When a Si atom (bonded to 2 O at 1.64 to 1.66 Å, 1 N at 1.80 Å and 1 Si at 2.58 Å; 1.5 Å from the defect's centre; 2.6 Å into the amorphous SiO2 from the interface at the Si face (0001) of 4H-SiC) at an O vacancy (charge 0; 3.9 Å into the amorphous SiO2 from the interface at the Si face (0001) of 4H-SiC) in a stack of nitrided SiO2 on the polar faces of 4H-SiC is calculated with HSE06 ΔSCF (remark: atoms' shifts narrowly missed their lab check; one small model of the interface; the frozen core made Si's shifts 12% too large in test molecules; includes this model's interface dipole), the ΔBE(Si 2p) vs. the interior average of defect-free 4H-SiC is 1.53 eV.
When an ordered monolayer of the phosphonic acid C8H19O3P (R-PO(OH)2 → RPO3H* + H*, R = octyl, H* on a surface anion) on bare hexagonal La2O3(0001) is calculated with rev-vdW-DF2 (remark: this kind of calculation missed its lab check; at one density or more, protons moved, so the layer isn't quite the equation's product; at one density or more, includes a rearrangement of the surface), the surface density that minimises the energy per adsorbed molecule (2.99, 3.74 and 4.99 compared) is 2.99 molecules/nm².
When Fe on Si's site in CoSi2 (Fm-3m) (rich limits set by the pure elements or spontaneous vacancies, ignoring other compounds) is calculated with r2SCAN meta-GGA (remark: not checked against measurements), the Fe impurity formation energy in the Co-rich limit, referenced to bulk Fe is 0.39 eV and the Fe impurity formation energy in the Si-rich limit, referenced to bulk Fe is 1.01 eV.
When a Zn atom (bonded to 4 O; 3.60 Å from the defect) at an O vacancy (charge 0; the missing O was bonded to 1 Ga and 3 Zn; nearest metals Zn at 1.5 Å, Zn at 1.6 Å, Zn at 1.6 Å, Ga at 2.6 Å and Zn at 3.2 Å) in amorphous oxide of Ga and Zn in the atomic ratio 1:5 is calculated with HSE06 on r2SCAN geometries (remark: such values missed their lab check; a learned potential made the glass), the ⁶⁷Zn NQCC (C_Q) is -16.1 MHz.
We ran r2SCAN on HSE06 geometries on an yttrium-on-titanium substitution (YTi) in rutile (titania) (charge 0, spin 1/2, about C1 symmetry, nucleus: O with 3 Ti at 1.92 to 2.05 Å, 2.75 Å from the atom with the most spin) and found that its site spin magnetisation (Voronoi-cell integration) is 0.031 electrons.
We ran HSE06 on r2SCAN geometries on MgZnO2 (Pmc21) with In on 12.5% of the Mg sites (2.6×10²¹ cm⁻³) (ordered alloy, periodic array of neutral dopants, at the undoped r2SCAN lattice, no spin-orbit coupling) (remark: this method missed its lab check; the Fermi level is uncertain) and found that its Fermi energy measured from the top of the valence band is 4.658 eV and its blue shift of the absorption edge is 0.842 eV.
When Y on Ti's site in TiN (Fm-3m) is calculated with PBEsol on r2SCAN geometries (remark: not checked against measurements), the Y impurity formation energy, referenced to bulk Y and bulk Ti is 1.67 eV.
When V_In close to the interface of HfO2 and In-terminated InAs(001) (6.7 Å into the InAs from interface 2, the lower cation-terminated (001) face of InAs against HfO2, at a site bonded to 4 As) is calculated with HSE06 hybrid DFT (remark: one site in one model), the net magnetic moment (spin only) in charge state -3 is 0.00 μB and the smallest As-As interatomic distance across the vacant site (charge state -3) is 3.56 Å.
When a C atom (in C3H9Si; bonded to 3 H and Si; one of 3 alike) of the adsorbed product of the step SiMe3(NMe2) → SiMe3* + NMe2* on bare α-quartz SiO2(0001) surface closed by Si–O–Si bridges (0.70 nm⁻² coverage) is calculated with r2SCAN ΔSCF on r2SCAN+rVV10 geometries (remark: its lab check passed, but had no case like this; the product may have lower forms), the C 1s binding energy (referenced to the vacuum level of the adsorbate-free surface, calibrated to one measured line) is 289.55 eV.
We ran ωB97M-V/SMD//B3LYP-D4 on the aqueous cleavage of the Si-O bond of Si(OH)3-OPO(OH)2 (a cluster model of phosphosilicate glass) by H3PO4 (3 further explicit waters, etchant at 1 mol/L, associative path) (remark: this method missed its lab check) and found that its G(product complex) − G(separated reactants) at 25 °C is -11.8 kJ/mol.
When Ta on Au's site next to a vacancy of Au in Au (Fm-3m) (in the lowest form on its migration path) is calculated with r2SCAN meta-GGA (remark: the same calculation in PBEsol missed its lab check), the algebraically smallest eigenvalue of Pij, the elastic dipole tensor (positive if the crystal expands) is -7.6 eV, the P2, elastic dipole tensor eigenvalue with P1 ≤ P2 ≤ P3 (positive for expansion) is -6.9 eV and the elastic dipole tensor, max. principal value (> 0 for expansion) is -6.9 eV.
When a (650) slab of cubic metallic rhodium (Fm-3m, No. 225) (unreconstructed (110) vicinal) is calculated with LDA on rescaled PBEsol geometries (remark: not checked against measurements), the γ_surf is 3.16 J/m^2.
We ran RPBE//r2SCAN+rVV10 on the reaction InCl3(CO)* + CO(g) → InCl3(CO)2* at a top In atom (originally bonded to 5 O) on bare bixbyite In2O3(111) (1.78 nm² cell) (remark: not checked against measurements; a state may be metastable) and found that its reaction energy of the ligand's uptake is 0.07 eV.
We ran r2SCAN ΔSCF on r2SCAN+rVV10 geometries on an O atom (bonded to C and Sn) of intact adsorbed Sn(OMe)4 on clean Cu(111) surface (1.14 nm⁻² coverage) (remark: not checked against measurements; partly dissociated, with a bond stretched by over 18%; a charge-transfer final state, so the main line may lie higher) and found that its core-level O 1s binding-energy shift (relative to O bonded to C and Sn in gaseous Sn(OMe)4, after adding the adsorbate-free surface's work function) is -1.76 eV and its final-state (screening) part of the O 1s shift (relative to O bonded to C and Sn in gaseous Sn(OMe)4, after adding the adsorbate-free surface's work function) is -1.97 eV.
We ran r2SCAN with a full core hole on the mean spectrum of 8 random O atoms in amorphous indium gallium zinc oxide with an atomic ratio of In:Ga:Zn = 4:2:3 (quenched structure 5, no defects, broadening of 1 eV, energy axis shifted so the ZnO peak matches experiment) (remark: not checked against measurements; a learned potential made the glass) and found that its X-ray absorption cross-section σ at O K-edge peak 1 of 3 is 0.94 Mb, its O K-edge XAS peak cross-section (peak 2 of 3) is 0.84 Mb and its O K-edge absorption cross section at the 3rd of 3 peaks is 0.73 Mb.
We ran r2SCAN+rVV10 on the band of the O-H stretch of weakly hydrogen-bonded OH bonded to Al (4 modes per cell) at the reacting site before the step O-H* + MoO2Cl2 → O-MoO2Cl* + HCl on AlN(10-10), with one OH on each top Al and one H on each top N (0.9 nm² cell) (remark: not checked against measurements) and found that its IIR per cell (E ⊥ surface) is 56 km/mol.